First-principles data

rVV10+SOC predicts that Hf2S5SeV in Cm (at 2 gigapascals) has a density of states within about 0.2 eV of the Fermi level of 0.476 states/eV per atom, a largest spin moment on one atom of 1.138 μB and a largest orbital moment on one atom, in size of 0.022 μB.
HSEsol predicts that infinite-layer LaNiO2 (at 10 gigapascals) has a computed band gap of 0.00 eV.
DFT (r2SCAN) predicts that C3Ge3Si4 in Cm (under biaxial strain of +0.5% in the (100) plane) has a density of states within about 0.2 eV of the Fermi level of 0.084 states/eV per atom, an energy relative to the unstrained cell of 0.476 meV/atom and a mean in-plane stress, positive in tension of 1.065 GPa.
DFT (r2SCAN) gives CdCs4Si2Zn in C2/m a density of 4.001 g/cm³, a mean distance to the nearest neighbour of 3.126 Å, a lattice constant a of 8.111 Å, a lattice constant b of 11.65 Å, a lattice constant c of 6.725 Å and a β of the conventional cell of 90.42 °.
hybrid DFT (HSE06) predicts that Ti2N2O in P-3m1 has a computed band gap of 1.12 eV.
DFT (PBEsol) gives Ag2NiAu in P4/mmm (at 6 GPa) a volume of 14.6 Å³/atom.
PET-MAD-S 1.6 (machine-learned potential) predicts that AuClI2K4 in P-1 has a formation energy of -1.52 eV/atom.
DFT (r2SCAN) predicts that NaNbTe2 in P-6m2 has a volume of 25.7 Å³/atom.
PBEsol+SOC predicts that BrCa2CrO3 in P4/nmm (remark: not the ground state) has a largest spin moment on one atom of 2.687 μB and a largest orbital moment on one atom, in size of 0.032 μB.
DFT (PBEsol) predicts that Pd2Si5GeP4 in P1 (-1.5% uniaxial strain along [010]) has a volume of 17.0 Å³/atom.
rVV10 predicts that VSn3S4Te4 in P3m1 has a formation energy of -0.27 eV/atom.
rVV10 gives Br4GeMn in C2/m (using the MnGeCl4 cell parameters) a bulk modulus of 56 GPa.